Computed values

Formula  Symmetry  Case  Method  Magnetic moment [μB per atom]
SnReSe4  P3m1, trigonal  P = 1.5 GPa  rev-vdW-DF2  0.14